When the reaction O-H* + SiMe2(nOct)(NMe2) → O-SiMe2(nOct)* + HNMe2 (SiMe2(nOct)(NMe2) = (dimethylamino)dimethyl(octyl)silane) on methylated amorphous SiO2 (a model of SiOCH), with 2.8 Si-CH3 and 1.4 OH per nm² (2.90 nm² cell, gas at 10 Pa) is calculated with transition-state theory on r2SCAN+rVV10 (remark: this method missed its lab check on sticking probabilities; one patch of a glass that a learned potential made; the slab may have a lower form), the Arrhenius Ea of the reaction from the adsorbed state at 250 °C is 0.73 eV, the log10 of the frequency factor for reaction of the adsorbed molecule in s⁻¹ at 250 °C is 11.7, the log10[k(250 °C)/s⁻¹] for the adsorbed precursor state reacting is 4.7, the log10 of the reverse rate constant in s⁻¹ at 250 °C is -0.9 and the log10 of the probability of reaction per gas-surface collision at 250 °C is -6.4.